DFT results

Formula	Symmetry	Case	Functional	Remark	Result
CsMnAs	P4/nmm	-	r²SCAN+D3(BJ)	not the ground state; doubtful: it relaxed to a cell whose proportions differ from the given one's by over 8%; without LO-TO splitting	highest zone-center phonon frequency 218 cm-1
VRh	P4/mmm	-	MACE-MPA-0 (machine-learned potential)	without LO-TO splitting	highest zone-center phonon frequency 221 cm-1
MgInBr₂Cl	#123	uniaxial strain ∥ [110]: +3%	DFT (PBEsol)	-	theoretical smallest direct gap 2.559 eV
TaRhCo₄	#216	-	DFT-LDA	-	density of states within about 0.2 eV of the Fermi level 1.766 states/eV per atom; spin polarisation near the Fermi level -57.82 %; largest spin moment on one atom 1.206 μB
Ag₂ZnSiS₂Te₂	#5	-	HSE06 hybrid DFT	-	mean distance from Te to its 4 nearest neighbours 2.697 Å
Cu3Al	Pmm2	-	HSEsol	-	theoretical band gap 0.0 eV
La₃Zn₂Al	#123	-	DFT (PBEsol)	-	resistivity times mean free path, ρλ (in the basal plane) 11.65 10⁻¹⁶ Ω m²; resistivity times mean free path, ρλ (along c) 14.48 10⁻¹⁶ Ω m²; Poisson's ratio (Hill average) 0.285; longitudinal speed of sound in a polycrystal 3.734 km/s; transverse speed of sound in a polycrystal 2.046 km/s; elastic Debye temperature 230.8 K
KCdP	#194	-	PET-OMat-S (machine-learned potential)	-	volume 29 Å³/atom